At the PBE level, the (11-20) surface of CdZnO2 [P3m1] (6.9 Å film) shows an E_vac − E_CBM of 4.90 eV. According to r2SCAN, a neutral Ta antisite on the In site in wolframite-type InTaO4 (24 atoms per supercell) (remark: doubtful: the moment doesn't fit the electron count, so bands are partly filled on this k-mesh) has a net spin magnetisation per cell of 1.332 Bohr magnetons and a largest local magnetic moment (spin contribution) of 0.554 Bohr magnetons.